a learned potential, on slabs that it relaxed and DFT didn't predicts that orthorhombic Zr8KGe8Sb4Te4 [Cmmm] has a Wulff-averaged surface energy from slabs optimized by a machine learning interatomic potential without DFT relaxation of 0.61 J/m^2, a Wulff area fraction of the main facet family from slabs relaxed with a machine-learning potential but not with DFT of 66 %, a Wulff shape flatness (MLIP-relaxed slabs, no DFT relaxation) of 4.26, a Wulff shape elongation (MLIP-relaxed slabs, no DFT relaxation) of 1 and a Wulff shape sphericity (MLIP-relaxed slabs, no DFT relaxation) of 0.67.
a learned potential, on slabs that it relaxed and DFT didn't gives LiCu4Sn [F-43m] (face: (1 0 0)) a Wulff-averaged surface energy from slabs optimized by a machine learning interatomic potential without DFT relaxation of 1.39 J/m^2, a Wulff area fraction of the main facet family from slabs relaxed with a machine-learning potential but not with DFT of 25 %, a Wulff shape flatness (MLIP-relaxed slabs, no DFT relaxation) of 1, a Wulff shape elongation (MLIP-relaxed slabs, no DFT relaxation) of 1, a Wulff shape sphericity (MLIP-relaxed slabs, no DFT relaxation) of 0.98 and an area fraction of {100} facets in the Wulff shape (MLIP-relaxed slabs, no DFT relaxation) of 21 %.
a learned potential, on slabs that it relaxed and DFT didn't gives LiSr2SiCl [P63/mmc] a Wulff-averaged surface energy from slabs optimized by a machine learning interatomic potential without DFT relaxation of 0.53 J/m^2, a Wulff area fraction of the main facet family from slabs relaxed with a machine-learning potential but not with DFT of 41 %, a Wulff shape flatness (MLIP-relaxed slabs, no DFT relaxation) of 1.75, a Wulff shape elongation (MLIP-relaxed slabs, no DFT relaxation) of 1 and a Wulff shape sphericity (MLIP-relaxed slabs, no DFT relaxation) of 0.88.
a learned potential, on slabs that it relaxed and DFT didn't gives cubic Al2Ca3F12 [Ia-3d] a Wulff-averaged surface energy from slabs optimized by a machine learning interatomic potential without DFT relaxation of 0.62 J/m^2, a Wulff area fraction of the main facet family from slabs relaxed with a machine-learning potential but not with DFT of 63 %, a Wulff shape flatness (MLIP-relaxed slabs, no DFT relaxation) of 1, a Wulff shape elongation (MLIP-relaxed slabs, no DFT relaxation) of 1 and a Wulff shape sphericity (MLIP-relaxed slabs, no DFT relaxation) of 0.93.